DFT results

Calculations on dissolved Ni in VN (P-6m2) (rich limits set by the pure elements or spontaneous vacancies, ignoring other compounds) with RPBE on r2SCAN geometries (remark: the same calculation in r2SCAN missed its lab check; this route is in doubt) yield an equilibrium activation energy for diffusion by the N vacancy mechanism, relative to its most stable site (V-rich limit) of 4.26 eV and a Q (V_N mechanism, equilibrium, N-rich, from the most stable site) of 10.09 eV.